formula, case, method, atomic-sphere magnetic moment of the GeH group at t = 118.23 fs [Bohr magnetons], atomic-sphere magnetic moment of the GeH group at t = 149.83 fs [Bohr magnetons], atomic-sphere magnetic moment of the GeH group at t = 194.9 fs [Bohr magnetons]
"Si0.5Ge0.5(100)-(2×1), with one H on each dimer atom", "recoil ejection of GeH from the surface, kick along the outward normal to the group GeH as a whole, which has 2 Ge-Ge and 1 Ge-Si bonds to the surface and whose Ge lies 1.45 Å below the highest atom, 1.22 nm² cell at 0 K, one trajectory after a recoil of 8.735 eV", r2SCAN molecular dynamics, 0.09, 0.21, 0.34